Calculated properties

## U2BN2 in Cmcm
r2SCAN results
ρ: 13.09 g/cm3
energy relative to competing phases: 17 meV/atom
crystal binding energy relative to isolated atoms: 6.66 eV per atom
electronic DOS g(E_F): 0.49 per eV per atom

## Ti6Sb2N in P-3m1
PBEsol results
magnetic moment per atom: 0.00 μB per atom

## NaPbF3 in Cmcm
r2SCAN+rVV10 results
atomic volume: 14.6 Å3/atom

## Na2BeP2 in P-421m
r2SCAN+rVV10 results
magnetic moment per atom: 0.00 μB per atom

## Pb4SiO4Br4 in P21/c
r2SCAN+rVV10 results
magnetic moment per atom: 0.00 μB per atom

## Na3Mn2Cl8 in C2/c
r2SCAN+U results
current spin polarization P (maximized over direction): 0.0 %
maximum altermagnetic spin splitting: 0.00 eV
average altermagnetic spin splitting: 0.000 eV
altermagnetic (AM) stabilisation energy ΔE = min(E_non-AM) − min(E_AM): -0.3 meV per magnetic atom

## Ag2ReF6 in P-31m
r2SCAN results
remark: the magnetic order is undecided
magnetic moment per atom: 0.00 μB per atom

## RbTiF4 in P4/mmm
HSE06 results
formation enthalpy: -3.44 eV per atom

## KLiFe2O4 in R3
r2SCAN results
atomic volume: 15.0 Å3/atom

## Na2LiBN2 in P42/mnm
PBE results
atomic volume: 13.1 Å3/atom

## YBeGa in P-6m2, no spin
r2SCAN results
K_0: 83 GPa

## BaFe2O3 in Imm2
r2SCAN+U results
ρ: 6.03 g/cm3

## magnesium azide in P-4n2
r2SCAN results
formation enthalpy: 0.09 eV per atom

## TiMnCo in Imma
r2SCAN results
calculated band gap: 0.00 eV

## rubidium disulfide in Immm
HSEsol results
magnetic moment per atom: 0.00 μB per atom

## YAg2BiSe4 in R-3m
r2SCAN+rVV10 results
bulk modulus (K): 66 GPa
elastic shear modulus: 21 GPa
E-modulus: 58 GPa